DFT results

- InGaZnO4 (R3m) with F on 1% of the O sites (4.9×10²⁰ cm⁻³), crystal with Ga and Zn in separate layers, periodic array of neutral dopants, site beside 1 Ga and 3 Zn, at the undoped r2SCAN lattice, site symmetry 3m, no spin-orbit coupling: TASK on r2SCAN geometries (remark: the same calculation in HSE06 missed its lab check; another form is close in energy, and other methods may prefer it) theoretical bandgap shift of the undoped host with the same number of added electrons and a uniform compensating background -0.011 eV, absorption-edge blueshift for the pristine host with as many added electrons and a uniform compensating background 0.714 eV, optical effective mass for the same electron doping modelled by a uniform neutralising background instead of dopants 0.367 m₀, unscreened plasma energy Ep of the undoped host with an equal conduction-electron density on a uniform positive background 1.36 eV
- heavily germanium-doped BP (F-43m, 1.3×10²¹ dopant atoms/cm³ on 3.12% of the boron sites), neutral dopants arranged periodically, fixed undoped r2SCAN cell, without spin-orbit interaction: DFT-r2SCAN (remark: the same calculation in HSE06 missed its lab check) theoretical bandgap shift of the undoped host with the same number of added electrons and a uniform compensating background -0.010 eV, optical effective mass for the same electron doping modelled by a uniform neutralising background instead of dopants 0.413 m₀, unscreened plasma energy Ep of the undoped host with an equal conduction-electron density on a uniform positive background 2.11 eV
- GaN (P63mc) with Cl on 2.78% of the N sites (1.2×10²¹ cm⁻³), periodic array of neutral dopants, at the undoped r2SCAN lattice, no spin-orbit coupling: TASK on r2SCAN geometries (remark: the same calculation in HSE06 missed its lab check) theoretical bandgap shift of the undoped host with the same number of added electrons and a uniform compensating background -0.090 eV, absorption-edge blueshift for the pristine host with as many added electrons and a uniform compensating background 2.040 eV, optical effective mass for the same electron doping modelled by a uniform neutralising background instead of dopants 0.573 m₀, unscreened plasma energy Ep of the undoped host with an equal conduction-electron density on a uniform positive background 2.42 eV
- V-substituted ZnO (P63mc, Zn-site dopant fraction 1.39%, dopant density 5.9×10²⁰ cm⁻³), neutral dopants arranged periodically, fixed undoped r2SCAN cell, without spin-orbit interaction: DFT-r2SCAN (remark: the same calculation in HSE06 missed its lab check) theoretical bandgap shift of the undoped host with the same number of added electrons and a uniform compensating background -0.012 eV, absorption-edge blueshift for the pristine host with as many added electrons and a uniform compensating background 0.947 eV, optical effective mass for the same electron doping modelled by a uniform neutralising background instead of dopants 0.395 m₀, unscreened plasma energy Ep of the undoped host with an equal conduction-electron density on a uniform positive background 1.43 eV
- wz-CdS (P6_3mc) with Al substituting on 6.25% of the Cd sites, 1.2×10²¹ cm⁻³, periodically repeated neutral impurity, at the pure host's r2SCAN+rVV10 lattice constants, SOC not included: DFT-r2SCAN (remark: the same calculation in HSE06 missed its lab check) theoretical bandgap shift of the undoped host with the same number of added electrons and a uniform compensating background -0.037 eV, absorption-edge blueshift for the pristine host with as many added electrons and a uniform compensating background 1.548 eV, optical effective mass for the same electron doping modelled by a uniform neutralising background instead of dopants 0.507 m₀, unscreened plasma energy Ep of the undoped host with an equal conduction-electron density on a uniform positive background 1.84 eV
- HfS₂ (P-3m1) with 2.08% N substitution for S (6.2×10²⁰ cm⁻³), bulk layered material, ordered neutral dopants, lattice constants fixed at pristine r2SCAN+rVV10 values, SOC neglected: HSE06 on r2SCAN+rVV10 geometries (remark: this method missed its lab check) theoretical carrier-induced bandgap shift at matched hole density (undoped host, uniform neutralising background) -0.005 eV, Drude effective mass of the pure host with as many valence-band holes on a homogeneous negative background 0.797 m₀, bare plasma energy of the undoped host with the same number of holes in jellium 1.04 eV
- Ge-substituted cubic BN (F-43m) ([Ge] = 5.3×10²¹ cm⁻³, 6.25% of B sites), neutral dopants arranged periodically, fixed undoped r2SCAN cell, without spin-orbit interaction: DFT-r2SCAN (remark: the same calculation in HSE06 missed its lab check) theoretical bandgap shift of the undoped host with the same number of added electrons and a uniform compensating background -0.047 eV, optical effective mass for the same electron doping modelled by a uniform neutralising background instead of dopants 0.478 m₀, unscreened plasma energy Ep of the undoped host with an equal conduction-electron density on a uniform positive background 3.91 eV
- 2H-WSe2 (P63/mmc) with Zr on 4.17% of the W sites (6.7×10²⁰ cm⁻³), bulk layered crystal, periodic array of neutral dopants, at the undoped r2SCAN+rVV10 lattice, no spin-orbit coupling: LAK on r2SCAN+rVV10 geometries (remark: the same calculation in HSE06 missed its lab check) theoretical carrier-induced bandgap shift at matched hole density (undoped host, uniform neutralising background) 0.001 eV